Simulation summary

When rhombohedral CuPd3Mg4 [No. 166] is calculated with DFT (LDA) (remark: doubtful: it includes the strain energy of another functional's geometry), the energy of formation is -0.55 eV/atom.
When hexagonal Co11Ir [No. 189] is calculated with SevenNet-l3i5 (machine-learned potential), the energy of formation is 0.00 eV/atom.
We ran DFT-r2SCAN on trigonal Al4In2As5Sb [No. 156] and found that its energy of formation is -0.45 eV/atom.
When triclinic Al2Tl4MgCa2 [No. 2] (P-1 order with 67% unlike pairs) is calculated with DFT-r2SCAN (remark: doubtful: it includes the strain energy of another functional's geometry), the energy of formation is -0.16 eV/atom.
When tetragonal ScAgF4 [No. 123] is calculated with DFT-PBEsol, the energy of formation is -2.84 eV/atom.
We ran r²SCAN+rVV10 on rhombohedral Ge3Sc2Se3Te3 [No. 160] and found that its energy of formation is -0.86 eV/atom.
When trigonal Ag2Li7 [No. 162] is calculated with MACE-MPA-0 (machine-learned potential), the energy of formation is -0.11 eV/atom.
We ran SevenNet-0 (machine-learned potential) on MnAu3Ga [P21/m] and found that its energy of formation is -0.13 eV/atom.
We ran r²SCAN+D3(BJ) on triclinic C22H12S4 [No. 2] and found that its energy of formation is 0.00 eV/atom.
We ran PET-OMat-S (machine-learned potential) on hexagonal Al3NiCuIrY3 [No. 189] and found that its energy of formation is -0.66 eV/atom.
We ran LAK on tetragonal NbFeBa2O6 [No. 123] (started as Cm) (remark: doubtful: it includes the strain energy of another functional's geometry) and found that its energy of formation is -2.90 eV/atom.
When tetragonal Cu4Nb [No. 87] is calculated with DFT-HSE06, the energy of formation is 0.18 eV/atom.
When monoclinic In2Sc5N7 [No. 12] (C2/m order with 38% unlike pairs) is calculated with DFT-r2SCAN, the energy of formation is -1.54 eV/atom.
When Ti2ZrMoSe8 [P2/m] is calculated with SevenNet-l3i5 (machine-learned potential) (remark: doubtful: it includes the strain energy of another functional's geometry), the energy of formation is -0.99 eV/atom.
We ran PET-OMAD-S (machine-learned potential) on Sn3Ge2Si [P3m1] and found that its energy of formation is 0.11 eV/atom.
We ran HSE06+D3(BJ) on monoclinic C2H4N2S2 [No. 14] (remark: doubtful: it includes the strain energy of another functional's geometry) and found that its energy of formation is 0.00 eV/atom.
We ran DFT-r2SCAN on chalcopyrite CdSiAs2 and found that its energy of formation is -0.20 eV/atom. Experimentally, it has a formation enthalpy of -74.5 kJ/mol.
We ran MACE-MPA-0 (machine-learned potential) on Ba2SnAs2 [Immm] and found that its energy of formation is -0.83 eV/atom.
We ran DFT-HSE06 on tetragonal AlLi2H5 [No. 123] (remark: doubtful: it includes the strain energy of another functional's geometry) and found that its energy of formation is -0.12 eV/atom.
When tetragonal Pt6CrY [No. 123] is calculated with DFT-HSE06 (remark: doubtful: it includes the strain energy of another functional's geometry), the energy of formation is -0.71 eV/atom.
When cubic Y3SiC [No. 221] is calculated with DFT-r2SCAN, the energy of formation is -0.63 eV/atom.
We ran PET-OMat-S (machine-learned potential) on HfPtS3Te [P3m1] (remark: doubtful: it includes the strain energy of another functional's geometry) and found that its energy of formation is -0.92 eV/atom.
When rhombohedral Sc2CF2 [No. 166] is calculated with rev-vdW-DF2, the energy of formation is -2.56 eV/atom.
We ran DFT-r2SCAN on rhombohedral Sn2Ge2C3 [No. 160] and found that its energy of formation is 0.85 eV/atom.
When trigonal Ir2MoTi3 [No. 164] is calculated with AM05 (remark: doubtful: it includes the strain energy of another functional's geometry), the energy of formation is -0.76 eV/atom.
When tetragonal Zn2HgMg2Se5 [No. 119] is calculated with PET-OMat-S+D3(BJ) (machine-learned potential), the energy of formation is -0.77 eV/atom.
When rhombohedral Mn6Te5S [No. 155] is calculated with DFT-PBEsol (remark: not the ground state), the energy of formation is -0.05 eV/atom.
When Ag2In4BiSbS4 [C222] is calculated with BEEF-vdW, the energy of formation is -0.25 eV/atom.
When rhombohedral GaIn6As2Sb5 [No. 160] is calculated with MACE-MPA-0 (machine-learned potential), the energy of formation is -0.13 eV/atom.
We ran DFT-PBEsol on orthorhombic HgFe5 [No. 65] and found that its energy of formation is 0.24 eV/atom.
We ran DFT-HSE06 on trigonal Au2Pd7 [No. 162] (remark: doubtful: it includes the strain energy of another functional's geometry) and found that its energy of formation is -0.04 eV/atom.
We ran DFT-r2SCAN on PtAuBi2 [P-3m1] and found that its energy of formation is -0.17 eV/atom.